compound  symmetry  case  method  remark  result
Be2Si2As3P  C2  Li on Be's site, in the growth that favours it most  r2SCAN with HSE06 band edges  -  formation energy at the VBM for charge state 0 1.55 eV; formation energy at the VBM for charge state -1 1.60 eV
tetragonal platinum monosulfide  -  Pr incorporated on the Pt sublattice, under the most favorable growth conditions for the defect  r2SCAN with HSE06 band edges  further charges may be stable  formation energy at the VBM for charge state +1 0.67 eV; formation energy at the VBM for charge state 0 2.30 eV